compound & space group & case & functional & remark & result \\
\hline
MoWP2Cl2 & P-6m2 & on the lattice of MoWP2Br2 & PBE+D3(BJ) & - & density of states within about 0.2 eV of the Fermi level 0.977 states/eV per atom \\
3R-TaSe$_{2}$ & - & started as R3m (form 1) & rev-vdW-DF2 & - & density of states within about 0.2 eV of the Fermi level 0.791 states/eV per atom; mean Fermi velocity 2.725 10⁵ m/s \\
BaPt$_{5}$ & P6/mmm, No. 191 & -0.5% biaxial strain in the (0001) plane & r²SCAN & - & density of states within about 0.2 eV of the Fermi level 0.567 states/eV per atom; energy relative to the unstrained cell 0.802 meV/atom; mean in-plane stress, positive in tension -1.141 GPa \\
CePtIn & P$\bar{6}$2m, No. 189 & +1% biaxial strain in the (0001) plane & LDA & - & density of states within about 0.2 eV of the Fermi level 1.572 states/eV per atom; energy relative to the unstrained cell 1.509 meV/atom; mean in-plane stress, positive in tension 0.936 GPa \\
costibite CoSbS & - & -3% biaxial strain in the (100) plane & GGA-PBEsol & doubtful & density of states within about 0.2 eV of the Fermi level 0.090 states/eV per atom \\
CoRuAl$_{2}$ & P4/mmm, No. 123 & +3% uniaxial strain along [001] & GGA-PBEsol & - & density of states within about 0.2 eV of the Fermi level 0.535 states/eV per atom; mean Fermi velocity 4.068 10⁵ m/s; energy relative to the unstrained cell 8.216 meV/atom; uniaxial stress, positive in tension 6.794 GPa \\
HfN & Fm$\bar{3}$m, No. 225 & on the lattice of TiN & RPBE & - & density of states within about 0.2 eV of the Fermi level 0.245 states/eV per atom; mean Fermi velocity 12.81 10⁵ m/s \\
ordered PtSi$_{0.5}$Ge$_{0.5}$ & Pmc2$_{1}$, No. 26 & +1.5% uniaxial strain along [100] & GGA-PBEsol & - & density of states within about 0.2 eV of the Fermi level 0.233 states/eV per atom \\
NbNiAl$_{2}$ & I$\bar{4}$m2, No. 119 & - & GGA-PBEsol & - & density of states within about 0.2 eV of the Fermi level 0.846 states/eV per atom; mean Fermi velocity 2.953 10⁵ m/s \\
1T-NbTe$_{2}$ & P$\bar{3}$m1, No. 164 & +3.38% shear strain between [1-100] and [0001] & optB88-vdW & - & density of states within about 0.2 eV of the Fermi level 0.706 states/eV per atom; mean Fermi velocity 4.085 10⁵ m/s; energy relative to the unstrained cell 1.307 meV/atom; shear stress 0.422 GPa \\
Ir$_{2}$NiRuAl$_{4}$ & Cmmm, No. 65 & - & LDA & - & density of states within about 0.2 eV of the Fermi level 0.297 states/eV per atom \\
rhombohedral Sb & - & -0.75% biaxial strain in the (10-10) plane & r²SCAN & doubtful: the k-mesh, or the interpolation on it, may be too coarse & density of states within about 0.2 eV of the Fermi level 0.075 states/eV per atom \\